Calculated properties

compound & symmetry & system & theory & remark & result \\
\hline
Al(CH3)2Cl adsorbed on Al/Sc-terminated Al3Sc(111) precovered with 8.6 Cl per nm² & - & 1.16 nm² cell & optB88-vdW//rev-vdW-DF2 & the same calculation in rev-vdW-DF2 missed its lab check on clean surfaces; an adsorbed state may be short-lived; it binds differently on the clean surface & coverage-induced change in adsorption energy from the clean surface (positive if weaker) 0.96 eV \\
non-crystalline In–Ga–Zn oxide with [In]:[Ga]:[Zn] = 1:1:4 & - & O atom (neighbours Zn at 1.90 Å (which has 4 O), Zn at 1.95 Å (4 O), Zn at 1.97 Å (4 O), Zn at 2.10 Å (4 O); 3.32 Å from the defect) at an O vacancy with one H 2.2 Å away (charge 0; as H on metal; the missing O was bonded to 4 Zn; the metals nearest to the vacant site are Zn at 1.5 Å, Zn at 2.3 Å, Zn at 2.9 Å, Zn at 3.1 Å and Zn at 3.2 Å) & r²SCAN & not checked against measurements; a learned potential made the glass; it may ionize in a larger cell; this form is never the stable one in HSE06 & Fermi contact coupling A$_{iso}$ of ¹⁷O -46.1 MHz; ¹⁷O HFC tensor principal value of least magnitude -39.7 MHz; ¹⁷O hyperfine principal value (intermediate in magnitude) -40.0 MHz; largest-magnitude principal value of the ¹⁷O hyperfine tensor -58.7 MHz \\
Ge(001)-(2×1):H & - & reaction GaCH3(g) + H* → GaH(CH3)* (insertion in a surface bond) at a surface Sn atom next to Ge, 2.56 nm² supercell & transition-state theory on rev-vdW-DF2//r2SCAN+rVV10 & not checked against measurements & lg(r/s⁻¹) per free surface site, gas → TS, 1 Torr, 300 °C 3.6; lg(r/s⁻¹) per free surface site, gas → TS, 1 Torr, 400 °C 3.4; lg(r/s⁻¹) per free surface site, gas → TS, 1 Torr, 500 °C 3.3; log10 of the rate constant in s⁻¹ from the adsorbed state at 300 °C 10.8; log10 of the rate constant in s⁻¹ from the adsorbed state at 400 °C 11.0; log10 of the rate constant in s⁻¹ from the adsorbed state at 500 °C 11.1 \\
alpha-quartz silicon(IV) oxide & - & Li$_\text{i}$–C$_\text{O}$, spin state with total moment 2 μB for defect charge +1 and 1 μB for defect charge 0, metastable form of the defect at charge +1 & HISS & the pair isn't bound at some charges; such values missed their lab check & spectral width of the emission at T = 0 K (e⁻ capture, initial q = +1) 0.76 eV; photoluminescence linewidth at 0 K for recombination of a valence-band hole with the defect in charge state 0 0.74 eV \\
β-Si3N4 & P63/m & C on Si's site next to Ti on Si's site, charge -3, spin 1/2, about C1 symmetry, nucleus: Si with 4 N at 1.67 to 1.76 Å, 3.32 Å from the atom with the most spin & DD-PBE0 on HSE06 geometries & - & N↑ − N↓ in the atom's Voronoi cell 0.005 electrons \\
non-crystalline In–Ga–Zn oxide with [In]:[Ga]:[Zn] = 3:2:1 & - & Ga atom (bonded to 5 O; 3.80 Å from the defect) at an O vacancy with one H 2.9 Å away (charge -1; as H on metal; the missing O was bonded to 1 In, 1 Ga and 2 Zn; the metals nearest to the vacant site are Ga at 1.7 Å, In at 1.9 Å, Zn at 2.2 Å, Zn at 2.3 Å and In at 3.6 Å) & HSE06 on r2SCAN geometries & such values missed their lab check; a learned potential made the glass; it may ionize in a larger cell; metals trap two of the electrons, and in HSE06 such forms are almost never as stable as charge +1 & nuclear quadrupole coupling constant C_Q of ⁷¹Ga 10.9 MHz \\
polar orthorhombic (Pca21) HfO2 with Ti on 6.25% of the cation sites & - & (111) film at -2% biaxial strain, one quasi-random Hf30Ti2O64 cell, lowest unconstrained path found for polarization reversal in 32 formula units & r2SCAN+rVV10 & - & volume per cation at the transition state 32.08 Å³; computed bandgap energy (at the transition state) 3.48 eV \\
non-crystalline In–Ga–Zn oxide with [In]:[Ga]:[Zn] = 2:3:1 & - & O atom (bonded to 1 In, 1 Ga and 2 Zn; 3.93 Å from the defect) at interstitial H (charge -1; as H on metal; nearest metals In at 1.9 Å, In at 2.0 Å, Ga at 3.0 Å, Ga at 3.2 Å and In at 3.4 Å) & HSE06 on r2SCAN geometries & such values missed their lab check; a learned potential made the glass; the structure isn't a minimum in HSE06; usually not the lowest form at this charge & oxygen-17 quadrupolar coupling C_Q -3.30 MHz \\
HfZrO4 & Pc & F on O's site next to Si on Hf's site, polar orthorhombic phase, Hf and Zr in alternate (001) planes, charge 0, spin 1/2, on the O site with 2 Hf and 1 Zr at a mean 2.11 Å, about C1 symmetry, nucleus: Si with 3 O at 1.68 to 1.72 Å, part of the defect and with the most spin & r2SCAN on HSE06 geometries & this charge is never the stable one & N↑ − N↓ in the atom's Voronoi cell 0.595 electrons \\
uncovered (111) face of aluminum & - & Cl atom (bonded to Al of the surface) of reacted SiHCl3 (split into Cl2HSi (on Al) and Cl (on Al)), at a coverage of 0.91/nm² & RPBE ΔSCF on r2SCAN+rVV10 geometries & not checked against measurements; other products may be lower & Cl 2p3/2 BE shift (after adding the work function of the surface without adsorbates, reference: Cl attached to Si in SiHCl$_{3}$ vapor) -4.37 eV \\
P42/mnm bct AlN (100) film, free-standing, 6 cation layers & - & indexed with a = 5.3 Å, b = 5.3 Å, c = 3.1 Å, (2×1) slab, each surface with 2 adsorbed H$_{2}$O per 33 Å² & r2SCAN+rVV10 & not checked against measurements & ECoN in cation layer 1 from the surface (mean of both sides) 3.9; ECoN in cation layer 2 from the surface (mean of both sides) 4.0; ECoN in cation layer 3 from the surface (mean of both sides) 4.0 \\
SiH$_{2}$CH$_{3}$* on Si-terminated CoSi$_{2}$(111) at a preadsorbed EtCp coverage of 3.4 nm⁻² & - & supercell area of 1.49 nm² & rev-vdW-DF2 & this method missed its lab check on clean surfaces; the layer has a lower arrangement that the search missed; the clean surface's cell may differ in width & coverage-induced change in adsorption energy from the clean surface (positive if weaker) 0.42 eV \\
an isolated pair of neutral Lu and Pb atoms & - & lowest electronic state found, spin-unrestricted & scalar-relativistic r2SCAN & - & net unpaired electron count at an internuclear distance of 1 Å 1; net unpaired electron count at an internuclear distance of 1.1 Å 1; net unpaired electron count at an internuclear distance of 1.2 Å 1; net unpaired electron count at an internuclear distance of 1.3 Å 1; net unpaired electron count at an internuclear distance of 1.4 Å 1; net unpaired electron count at an internuclear distance of 1.5 Å 1 \\
Al(dmap)I2 adsorbed on Al-terminated NiAl(100) & - & dmap: 1-dimethylamino-2-propoxide & detailed balance with unit sticking on r2SCAN+rVV10//rev-vdW-DF2 & the same calculation in rev-vdW-DF2 missed its lab check on binding energies; some starts fell apart, so it may be short-lived & log10 of the desorption rate constant in s⁻¹ at 200 °C -13.5; log10 of the desorption rate constant in s⁻¹ at 300 °C -7.9; log10 of the desorption rate constant in s⁻¹ at 400 °C -3.9 \\
Zn diffusion along the Σ17 (410)[001] symmetric tilt grain boundary in fcc Cu & - & - & RPBE & the same calculation in r2SCAN missed its lab check & energy of substitutional Zn above the most favourable Zn configuration there 0.00 eV; relative energy of the substitutional Zn–vacancy pair on Cu sites, referenced to the most stable Zn state there 0.36 eV; energy of the Zn interstitial/interstitialcy relative to the lowest-energy Zn configuration there 0.31 eV \\
Mo & Im-3m & adsorbed atomic P on the (110) surface, unreconstructed, with the step along [1-11], on the vicinal (5 4 -1) surface with terraces 11.5 Å wide, one P per 8.1 Å of step & GGA-PBEsol & the same calculation in r2SCAN+rVV10 missed its lab check & step binding energy (most stable step site vs. most stable terrace site, positive if the step is favored) 0.38 eV; change in step line energy upon P segregation from the terrace to the step edge -47 meV/Å; log₁₀(θ$_{step}$/θ$_{terrace}$) for the most favorable step and terrace sites in the dilute Boltzmann limit at 25 °C 6.4; log₁₀(θ$_{step}$/θ$_{terrace}$) for the most favorable step and terrace sites in the dilute Boltzmann limit at 200 °C 4.1; log₁₀(θ$_{step}$/θ$_{terrace}$) for the most favorable step and terrace sites in the dilute Boltzmann limit at 400 °C 2.8 \\
tungsten hemicarbide & P-31m, No. 162 & Cd$_\text{W}$ & optB86b-vdW on r2SCAN geometries & not checked against measurements & Cd impurity formation energy, referenced to bulk Cd and bulk W 2.64 eV \\
a-InGaZnO$_{4}$ (cooling rate 3 K/ps) & - & O atom (bonded to 1 In, 1 Ga and 2 Zn; 2.45 Å from the defect) at interstitial H (charge +1; as a hydroxyl; nearest metals In at 2.6 Å, In at 2.6 Å, In at 2.6 Å, Zn at 2.7 Å and Zn at 3.0 Å) & r²SCAN & not checked against measurements; a learned potential made the glass; without the cell's charged background, about 0.2 eV higher per unit of positive charge; with the core hole its sign may differ & initial-state O 1s core-level shift (CLS) from the mean O binding energy in the defect-free film -0.09 eV; initial-state O 1s core-level shift (CLS) from the same atom's binding energy in the pristine structure 0.02 eV \\
individual Ca atom on a free-standing 1H-MoSe$_{2}$ membrane with a defect cut from its upper face by removing one Mo and three Se atoms bonded to it & - & adsorbed state reached from the upper face, periodic substrate layer of 77 atoms & r2SCAN+rVV10 & - & highest occupied level relative to vacuum on the atom side -5.20 eV; bottom empty electronic level, measured from the vacuum level on the side where the atom sits -4.60 eV \\
ruthenium thermal ALD on the Ru(10-15) surface by alternating Ru(Me-amd)2(CO)$_{2}$ and O$_{2}$ pulses & - & doses: 10 Pa for 2 s then 100 Pa for 10 s, with 5 s purges, Me-amd: N,N'-dimethylacetamidinate & a mean-field microkinetic model on RPBE//rev-vdW-DF2 (worse than guessing on published processes) & this model missed its lab check; every site acts as a step edge in the model; the precursor already loosens a ligand as it lands; the model has no sink for the precursor's carbon, so any that stays limits growth; saturation is unsure, as dense layers rebuild the surface & onset temperature of the ALD window in a scan from 50 to 400 °C 200 °C \\
intermediate in the aqueous cleavage of the Hf-O bond of Hf(OH)3-OY(OH)2(H2O) (a cluster model of doped or mixed HfO2) by HF & - & 3 further explicit waters, etchant at 1 mol/L, a path on which the metal first binds the new group; at this point: with the bond whole and a new group other than water on the metal & ωB97M-V/SMD//B3LYP-D4 & a structure keeps a stray imaginary mode & WBI(Hf–O_leaving) 0.51 \\
monoclinic HfO2 & P21/c & Ba on Hf's site next to Zr on Hf's site, charge -1, spin 1/2, about C1 symmetry, nucleus: Zr with 7 O at 1.93 to 2.28 Å, part of the defect, 4.68 Å from the atom with the most spin & HSE & this charge is never the stable one & C$_{Q}$(⁹¹Zr) 40.4 MHz; electric field gradient asymmetry parameter 0.52; N↑ − N↓ in the atom's Voronoi cell 0.000 electrons \\
Mo3Si & Pm-3n & dissolved V, rich limits set by the pure elements or spontaneous vacancies, ignoring other compounds & RPBE on r2SCAN geometries & the same calculation in r2SCAN missed its lab check & equilibrium E$_{a}$ for Mo-vacancy-assisted diffusion from the ground-state site, Mo-rich 4.82 eV; equilibrium E$_{a}$ for Mo-vacancy-assisted diffusion from the ground-state site, Si-rich 4.42 eV \\
ZB ZnS(110) at a coverage of 1 H$_{2}$S per top-layer Zn (2/3 as H$_{2}$S*, 1/3 as SH* + H*) & - & band of the torsion of SH bonded to Zn (mixed with the torsion of SH2 bonded to Zn; one mode per cell) at the reacting site before the step S-H* + HfCl4 → S-HfCl3* + HCl, 1.2 nm² surface cell & r2SCAN+rVV10 & less sure, as it couples to atoms that were held & harmonic wavenumber 435 1/cm; harmonic frequency of the deuterated isotopologue (D replacing H) 317 1/cm \\
decomposition of adsorbed Zn(C$_{2}$H$_{5}$)$_{2}$ to adsorbed Zn(C$_{2}$H$_{5}$) and adsorbed C$_{2}$H$_{5}$ on the Ni(111) surface & - & - & optB88-vdW//rev-vdW-DF2 & the same calculation in rev-vdW-DF2 missed its lab check; it probably has a faster way to split; no saddle, as the path falls straight to the products & barrier along the proposed path, relative to the adsorbed reactant 0.06 eV; maximum energy along the proposed reaction path, relative to the gas-phase reactant -1.13 eV \\
Zn-substituted GaAlAs$_{2}$ (P-4m2, 6.25% of Ga atoms replaced, dopant density 6.8×10²⁰ cm⁻³) & - & ordered alloy, neutral dopants in a periodic supercell, undoped r2SCAN lattice parameters, without SOC & LAK on r2SCAN geometries & not checked against measurements & relative band velocity at E$_{F}$ (doped/undoped, with the dopant-array band-folding correction) 0.98; retained spectral weight (unfolded band, Fermi surface) 94 %; site-projected band weight on Zn (Fermi surface) 3.0 %; percentage contribution of the replaced atom to the undoped band at the Fermi level 0.9 % \\
W/Hf(0001) (single adatom) & - & - & transition-state theory on r2SCAN+rVV10 with PBEsol's prefactor & this method missed its lab check on barriers; functionals disagree on its spin; the slab's magnetism may be an artefact & jump rate per path along the easiest diffusion direction at 25 °C 5.3e+10 s⁻¹ \\
ruthenium monosilicide & Pm-3m, No. 221 & Os impurity, chemical potentials bounded by the elemental phases or spontaneous vacancy formation, competing compounds not considered & PBEsol on r2SCAN geometries & the same calculation in r2SCAN missed its lab check; this route is in doubt & equilibrium E$_{a}$ for Ru-vacancy-assisted diffusion from the ground-state site, Ru-rich 6.06 eV; equilibrium E$_{a}$ for Ru-vacancy-assisted diffusion from the ground-state site, Si-rich 5.14 eV \\
theta-aluminum(III) oxide & - & N$_\text{O}$–F$_\text{O}$, charge +1, spin 1/2, on the O site with 3 Al at a mean 1.83 Å and the O site with 3 Al at a mean 1.79 Å, about C1 symmetry, nucleus: O with 3 Al at 1.76 to 1.89 Å, 2.72 Å from the atom with the most spin & r2SCAN on HSE06 geometries & in a test radical the isotropic part was over 25% off the all-electron value & ¹⁷O A$_{iso}$ -2.65 MHz; axial component of the ¹⁷O hyperfine tensor, (A∥ − A$_{iso}$)/2 -3.20 MHz \\
first transition state in the aqueous oxidation of the Ga-P bond of Ga(OH)$_{2}$(H$_{2}$O)-PH$_{2}$ (a cluster model of GaP) by H$_{2}$O$_{2}$ & - & 1 further explicit water, etchant at 1 mol/L, multistep oxidation; at this point: Ga-O forms & B3LYP-D4/C-PCM & - & Ga–P distance to the leaving group 2.334 angstrom; modulus of the imaginary frequency ω$_{i}$ 64 1/cm; r(Ga–O, forming) 3.005 angstrom; ∠(incoming group···central atom–leaving group) 83 ° \\
ordered In$_{0.5}$Ga$_{0.5}$As & - & Ga recoil, CuAu-ordered ZB, knock-on atom with 4 As neighbours, 144-atom box at 0 K, recoil direction [0.33 -1 -0.5], 25° off the nearest bond, undeflected path passing 1.0 Å from the As atom 2.3 Å ahead, single 11.9 eV recoil run & r2SCAN molecular dynamics & - & residual As vacancy count 0.00; residual Ga vacancy count 0.00; residual In vacancy count 0.00; number of surviving interstitials, off-site atoms and antisites 2; number of replacement atoms (excluding antisites) 0.00; distance between the initial and final positions of the primary knock-on atom (PKA) 1.9 angstrom \\
Rh$_{2}$Si & Pnma, No. 62 & Co$_{2}$Si prototype, b < a < c setting, [010] tensile loading, other stresses relaxed to zero & r²SCAN & past the first instability in r2SCAN & lowest normal-mode frequency of a small supercell at tensile strain ε = 12.5% (centre-of-mass translations omitted, negative for an unstable mode) -1.41 THz; lowest normal-mode frequency of a small supercell at tensile strain ε = 15% (centre-of-mass translations omitted, negative for an unstable mode) -2.28 THz; lowest normal-mode frequency of a small supercell at tensile strain ε = 17.5% (centre-of-mass translations omitted, negative for an unstable mode) -2.90 THz \\